Calculated properties

PBEsol gives Fe₂Co₂PdNi₃ [Pmm2, no. 25] ((001) biaxial strain, ε = +2%) a longest distance from Pd to its first shell of neighbours of 2.571 Å and a strain normal to the (001) plane of -2.374 %.